DFT results

| Compound | Symmetry | Case | Method | Remark | Energy per atom referenced to the P3m1-ordered phase with 20% unlike pairs [meV/atom] |
|---|---|---|---|---|---|
| Janus SnSSe | P3m1 | 50% unlike-species pairs, P3m1 ordering | PET-OMat-S+D3(BJ) (machine-learned potential) | - | 3.104 |
| Mg2CdZnTe4 | P3m1 | P3m1 order with 10% unlike pairs | HSE06+D3(BJ) | doubtful: it includes the strain energy of another functional's geometry | -0.779 |